{"formula": "wurtzite ZnO alloyed with Ca at 41.7% of the cation sites", "case": "no applied stress, one SQS realization with cell contents Zn28Ca20O48, uniformly poled (one domain)", "xc": "r2SCAN+rVV10", "remark": "this method missed its lab check; uncertain, as one strain is very soft", "33 component of the piezoelectric strain tensor d [pm/V]": 97.9, "31 component of the piezoelectric strain tensor d [pm/V]": -37.0, "15 component of the piezoelectric strain tensor d [pm/V]": -8.0}
{"formula": "gallium nitride", "case": "tungsten interstitial, in the lowest-lying minimum on its diffusion path", "xc": "PBEsol", "remark": "the supercell may bias an open shell's anisotropy; not checked against measurements", "lowest diagonal component of the elastic dipole tensor in its principal axes, for charge state +3 and a Fermi level at the valence band edge (positive if it swells the crystal) [eV]": 16.7, "intermediate principal value of the force dipole tensor (elastic dipole, positive for dilation of the crystal) in the +3 charge state, EF at the valence band top [eV]": 30.0, "P_max(q = +3, EF = E_VBM), largest eigenvalue of the elastic dipole tensor (positive = expansion) [eV]": 30.8}
{"formula": "Ru2Si", "sg": "Pnma", "case": "0.2 at.% Si-rich", "xc": "r2SCAN + transition-state theory with r2SCAN vibrations", "remark": "this method missed its lab check on diffusion in compounds; a lower path may exist", "diffusion activation energy Q of Ru along [010] for net transport, not tracer diffusion, at 300 °C [eV]": 2.18, "log₁₀ of the b-axis Ru diffusivity for net mass transport (not the tracer diffusivity) in cm²/s at 100 °C": -34.2, "log₁₀ of the b-axis Ru diffusivity for net mass transport (not the tracer diffusivity) in cm²/s at 300 °C": -24.2, "log₁₀ of the b-axis Ru diffusivity for net mass transport (not the tracer diffusivity) in cm²/s at 400 °C": -21.2, "D0 of Ru for net transport (not tracer), ∥ b [cm²/s]": 9e-06, "activation volume for net-transport (non-tracer) diffusion of Ru along the b axis [atomic volumes]": 0.91}
{"formula": "C54 titanium disilicide", "case": "substitutional germanium impurity at the silicon site complexed with a silicon monovacancy, in the lowest-lying minimum on its diffusion path", "xc": "PBEsol", "remark": "a rival form or path lies close; not checked against measurements", "defect relaxation volume [Å3]": 1.2}
{"formula": "H2Se adsorbed on the fluorinated α-Al2O3(0001) surface with a bridging F density of 15.3 nm⁻²", "case": "molecular adsorbate, areal density 0.73 nm⁻²", "xc": "ωB97M-V//r2SCAN+rVV10", "remark": "not checked against measurements", "binding energy to the surface (negative if bound) [eV]": -0.16}
{"formula": "ruthenium aluminide", "sg": "Pm-3m", "case": "substitutional boron impurity at the aluminum site", "xc": "RPBE", "remark": "not checked against measurements", "formation energy relative to the most stable B site in the extreme Ru-rich limit, where a native defect has zero formation energy [eV]": 0.00, "formation energy relative to the most stable B site in the extreme Al-rich limit, where a native defect has zero formation energy [eV]": 0.73, "ΔEf relative to the most stable B site (midpoint chemical potentials) [eV]": 0.21}
{"formula": "bimolecular gas-phase exchange SiH2Cl2 + Zn(C2H5)2 → SiH2ClCH2CH3 + Zn(C2H5)Cl", "xc": "transition-state theory with Eckart tunneling on CCSD(T)//ωB97X-D3(BJ)", "remark": "not checked against measurements; its basis overbinds saddles with such heavy atoms, so the barrier is probably too low", "common logarithm of the high-pressure limiting rate coefficient in cm³ molecule⁻¹ s⁻¹ at 100 °C": -26.5, "common logarithm of the high-pressure limiting rate coefficient in cm³ molecule⁻¹ s⁻¹ at 200 °C": -24.1, "common logarithm of the high-pressure limiting rate coefficient in cm³ molecule⁻¹ s⁻¹ at 300 °C": -22.5, "common logarithm of the high-pressure limiting rate coefficient in cm³ molecule⁻¹ s⁻¹ at 400 °C": -21.4}
{"formula": "AlMe2Cl adsorbed on α-quartz SiO2(10-10) with 7.6 vicinal silanols per nm²", "case": "molecular adsorbate, areal density 0.76 nm⁻²", "xc": "ωB97M-V//r2SCAN+rVV10", "remark": "the same calculation in r2SCAN+rVV10 missed its lab check", "adsorption energy relative to half a free dimethylaluminum chloride molecule, [AlMe2Cl]2 [eV]": -0.69}
{"formula": "Na interstitial in a-Cu50Ta50", "case": "starting positions at the largest voids, after relaxation, mean over sites", "xc": "r²SCAN", "remark": "not checked against measurements; a learned potential made the glass", "solution energy with bulk sodium as the reference state [eV]": 2.41}
{"formula": "Ti(CH2)* ⟶ Ti* + CH2* dissociation on the mixed N/Ti-terminated (100) facet of TiN", "xc": "r2SCAN+rVV10//rev-vdW-DF2", "remark": "this method puts whole depositions too far uphill", "energy of reaction with all species adsorbed separately [eV]": 1.87}
{"formula": "aqueous cleavage of the B-N bond of B(OH)2-NHB(NH2)2 (a cluster model of boron nitride) by OH⁻", "case": "associative attack at 1 molar etchant, with 3 more water molecules included explicitly", "xc": "LC-ωPBE-D3(BJ)/SMD//B3LYP-D4", "remark": "this method missed its lab check", "ΔG‡ at 25 °C (maximum rise in G from the reactants or any prior minimum) [kJ mol⁻¹]": 67.1, "log10 of the reaction rate per bond in 1/s from the Eyring equation at 25 °C with 1 M etchant": 1.0}
{"formula": "*CH2 → *CH + *H over Cu(111)", "xc": "optB88-vdW//rev-vdW-DF2", "remark": "not checked against measurements", "energy of reaction with all species adsorbed separately [eV]": 0.44}
{"formula": "reaction Ru(CH2CHCH2)2(cod)(g) + 7 N2H4(g) → Ru(s) + 14 HCN(g) + 18 H2(g)", "case": "cod: 1,5-cyclooctadiene", "xc": "RPBE//rev-vdW-DF2", "remark": "this method missed its lab check, putting depositions too far uphill", "reaction energy (electronic) [eV]": 13.60, "Gibbs free energy of reaction at 200 °C and 1 bar partial pressure of each gas [eV]": -7.59, "Gibbs free energy of reaction at 300 °C and 1 bar partial pressure of each gas [eV]": -11.00, "Gibbs free energy of reaction at 400 °C and 1 bar partial pressure of each gas [eV]": -14.46}
{"formula": "amorphous In-Ga-Zn-O (In:Ga:Zn = 2:1:1)", "case": "O atom (bonded to 1 In and 2 Ga; 3.89 Å from the defect) at an O vacancy holding one H (charge +1; as H on metal; the missing O was bonded to 1 In, 1 Ga and 1 Zn; nearest metals Ga at 1.8 Å, In at 2.3 Å, Zn at 2.6 Å, Ga at 3.3 Å and Zn at 3.5 Å)", "xc": "r²SCAN", "remark": "such values missed their lab check; a learned potential made the glass", "nuclear quadrupole coupling constant C_Q of ¹⁷O [MHz]": 5.03, "quadrupole asymmetry parameter η": 0.20}
{"formula": "the gas-phase ion-pair formation e⁻ + W(CF3)Cl5 → W(CF3)Cl4⁺ + Cl⁻ + e⁻", "xc": "B2GP-PLYP-D3(BJ)//ωB97X-D3(BJ)", "remark": "not checked against measurements", "thermochemical threshold at 0 K [eV]": 7.14}
{"formula": "Ir on W's site in amorphous W36Si14N50", "case": "mean over sites", "xc": "r²SCAN", "remark": "not checked against measurements; a learned potential made the glass; some hops don't start from their lowest state; some hops end in hardly any well; only 2 sites gave a value; sites were chosen for an easy hop of the host's atom", "activation energy offset from tungsten self-diffusion by vacancy hopping (migration energy difference minus vacancy binding energy) [eV]": -0.08}
{"formula": "In-doped anatase TiO2 with 1 In on the Ti sublattice and 1 H at interstitial sites per 8 f.u.", "case": "single-domain Cm phase, lowest-energy configuration sampled, clamped at its stress-free lattice, 0 K, parent anatase axes ordered a ≤ b", "xc": "r2SCAN+rVV10 with PBEsol's Born charges and ε∞", "remark": "this method missed its lab check", "differential permittivity along a averaged over fields from −1 to +1 MV/cm": 71.0, "field-induced polarization along a at 1 MV/cm (stiffer sense) [μC/cm²]": 6.20, "stored energy density at 1 MV/cm along a (stiffer field polarity) [J/cm³]": 2.98, "change in a-axis polarization from 0 to 1 MV/cm for the field polarity with the larger response [μC/cm²]": 6.20, "energy storage density at 1 MV/cm along the a axis, in the softer sense [J/cm³]": 2.99}
{"formula": "monoclinic hafnium oxide", "sg": "P2_1/c", "case": "cobalt interstitial, charge +2, spin 1/2, about Ci symmetry, nucleus: O with 4 Hf at 2.16 to 2.27 Å, 2.61 Å from the atom with the most spin, mean of 2 alike", "xc": "PBEsol on HSE06 geometries", "isotropic hyperfine parameter a for ¹⁷O [MHz]": -16.6, "b(¹⁷O) in A∥ = a + 2b [MHz]": -6.06, "¹⁷O quadrupole coupling constant [MHz]": 1.23, "net spin within the atom's Voronoi cell [electrons]": 0.037}
{"formula": "hydroxylated wurtzite ZnO(10-10) surface with 3.0 terminal OH, 3.0 bridging OH and 3.0 adsorbed H2O per nm²", "case": "band of the torsion of OH2 bonded to Zn (mixed with the bend of OH bonded to Zn; 4 modes per cell), simulation cell of 1.3 nm²", "xc": "r2SCAN+rVV10", "remark": "such values missed their lab check in r2SCAN+rVV10", "harmonic frequency ω of the band's lowest-frequency mode [cm^-1]": 796, "harmonic wavenumber of the highest mode in the band [cm^-1]": 809}
{"formula": "Nb on W's site beside an adatom of H in free-standing monolayer 2H-WSe2", "xc": "HSE06", "remark": "the same atoms are lower as another defect; such sites, shapes and spins missed their lab check", "separation between the Nb atom and its closest neighbour, Se, for q = -1 [Å]": 2.56, "Bader charge of the Nb atom in charge state -1 [e]": 1.46, "separation between the H atom and its closest neighbour, Se, for q = -1 [Å]": 1.55, "H height above the top atomic layer in charge state -1 [Å]": 1.19, "Bader charge of the H atom in charge state -1 [e]": -0.10}
{"formula": "amorphous In-Ga-Zn-O (In:Ga:Zn = 1:3:6)", "case": "O atom (bonded to 1 Ga and 3 Zn; 3.28 Å from the defect) at an O vacancy (charge 0; the missing O was bonded to 4 Zn; nearest metals Zn at 1.6 Å, Zn at 1.7 Å, Zn at 1.8 Å, Zn at 1.9 Å and Zn at 2.7 Å)", "xc": "r²SCAN", "remark": "not checked against measurements; a learned potential made the glass; with the core hole its sign may differ", "initial-state O 1s core-level binding energy shift relative to the O average in the defect-free film [eV]": 0.20, "initial-state ΔBE(O 1s) vs. the same atom without the defect [eV]": -0.03}
{"formula": "PH3 at the θ-TaN(0001) surface, fully NH-terminated on the next N sites", "case": "molecular adsorbate, areal density 1.12 nm⁻²", "xc": "vdW-DF2", "remark": "not checked against measurements; an idealized termination", "binding energy to the surface (negative if bound) [eV]": -0.22}
{"formula": "the gas-phase reaction SnH3(NEtMe) → SnH3(NHMe) + C2H4", "xc": "transition-state theory on ωB97M(2)//PBE0-D3(BJ)", "remark": "not checked against measurements", "log10 of the first-order rate coefficient at the high-pressure limit, in s⁻¹, at 200 °C": -15.8, "log10 of the first-order rate coefficient at the high-pressure limit, in s⁻¹, at 300 °C": -10.7, "log10 of the first-order rate coefficient at the high-pressure limit, in s⁻¹, at 400 °C": -7.1}
{"formula": "surface reaction cyclo[CH(SiH2)CHCHCHCH](ads) → Cp(ads) + SiH2(ads) on tetragonal MoSi2(112) with Si termination", "xc": "optB88-vdW//rev-vdW-DF2", "remark": "not checked against measurements; the surface itself rearranges", "energy of reaction with all species adsorbed separately [eV]": 0.26}
{"formula": "the reaction MoO2F2* → MoOF2* + O* on Mo(111)", "xc": "r2SCAN+rVV10//rev-vdW-DF2", "remark": "this method puts whole depositions too far uphill", "energy of reaction with all species adsorbed separately [eV]": -0.02}
{"formula": "bixbyite dysprosium oxide", "case": "substitutional silicon impurity at the dysprosium site, 24d Wyckoff site, 6 O neighbors at an average of 2.28 Å, most favourable growth conditions, Δμ_Si = 0 eV and Δμ_Dy = -2.05 eV relative to the elemental phases", "xc": "r2SCAN with HSE06 band edges", "remark": "the guest's 4f shell is frozen; not checked against measurements", "formation energy E_f of the defect with charge +1 for a Fermi level at the top of the valence band [eV]": -1.75, "E_form (EF at midgap) [eV]": 0.98}
{"formula": "antipolar Pbca-Hf0.5Zr0.5O2 with 6.25% of the host cations replaced by yttrium and 1.56% of the oxygen sites left vacant to compensate", "case": "lattice-matched to the polar phase's (001) plane under 0% biaxial strain, own minimum-energy orientation, cation disorder from a single Hf15Zr15Y2O63 SQS", "xc": "HSE06 on r2SCAN+rVV10 geometries", "remark": "not checked against measurements", "ΔE vs. polar Pca21 film [meV per formula unit]": -5.5}
{"formula": "O vacancy in the vicinity of the a-InGaZn4O7/a-HfO2 interface", "case": "at a depth of 1.0 Å in amorphous HfO2 from interface 1, with 2 Hf and 1 Zn nearest neighbors, EF = E_VBM of a-InGaZn4O7, relative to molecular O2", "xc": "HSE06", "remark": "one site in one model; the defect moves or rebonds away from this site; not converged with the cell's size; a lower structure may be missing; not checked against measurements", "E_form(q = +2) [eV]": -2.59}
{"formula": "single gas-phase pair of neutral Y and Sn atoms", "case": "pair energy minus the sum of the isolated-atom energies, lowest state found", "xc": "scalar-relativistic LDA", "remark": "not checked against measurements", "pair interaction energy at an interatomic distance of 0.7 Å [eV]": 970.6, "pair interaction energy at an interatomic distance of 0.8 Å [eV]": 580.4, "pair interaction energy at an interatomic distance of 0.9 Å [eV]": 357.6, "pair interaction energy at an interatomic distance of 1 Å [eV]": 229.6, "pair interaction energy at an interatomic distance of 1.1 Å [eV]": 152.1, "pair interaction energy at an interatomic distance of 1.2 Å [eV]": 102.5}
{"formula": "N(CH3)2 adlayer on Si-terminated TaSi2(10-12)", "case": "A = 1.53 nm²", "xc": "optB88-vdW//rev-vdW-DF2", "remark": "not checked against measurements; the surface itself rearranges; a forced packing, past saturation; may be far too high, as forms that rebuild the surface were set aside", "Ē_f per adsorbate (θ = 7.9 nm⁻², zero of energy: CH4(g), NH3(g), H2(g)) [eV]": 2.48}
{"formula": "CH3-covered Al-terminated θ-CuAl2(001)", "case": "A = 1.46 nm²", "xc": "r2SCAN+rVV10//rev-vdW-DF2", "remark": "not checked against measurements", "average E_ads at 0.7 adsorbates/nm², negative for exothermic adsorption [eV]": -2.11, "average E_ads at 2.7 adsorbates/nm², negative for exothermic adsorption [eV]": -2.12, "average E_ads at 5.5 adsorbates/nm², negative for exothermic adsorption [eV]": -2.16, "average E_ads at 8.2 adsorbates/nm², negative for exothermic adsorption [eV]": -2.06, "average E_ads at 9.6 adsorbates/nm², negative for exothermic adsorption [eV]": -1.92}
{"formula": "gaseous Zn2(S2CNEt2)2(Et)2", "case": "from the crystal with space group P21/c, 2 formula units per primitive cell", "xc": "rev-vdW-DF2", "electric dipole moment [D]": 0.00, "smallest harmonic vibrational wavenumber ν̃_min [cm^-1]": 11, "mean r(Zn–S) [Å]": 2.476, "mean r(Zn–C) [Å]": 1.975}